Calculated properties

We ran LAK on r²SCAN geometries on an H atom (of a hydroxyl; nearest O at 0.995 and 1.67 Å; its O has Zn at 2.09 Å (which has 5 O), In at 2.15 Å (5 O), In at 2.16 Å (5 O)) at interstitial H (charge -1; as a hydroxyl; nearest metals Zn at 2.2 Å, Zn at 2.5 Å, Zn at 2.6 Å, In at 2.8 Å and In at 2.9 Å) in amorphous In-Zn mixed oxide with a molar In-to-Zn ratio of 1:2 (remark: such values missed their lab check, which had only other elements; a learned potential made the glass; it may ionize in a larger cell; metals trap two of the electrons, and in HSE06 such forms are almost never as stable as charge +1) and found that its ²H quadrupole coupling constant C_Q is 0.199 MHz and its η<sub>Q</sub> is 0.08.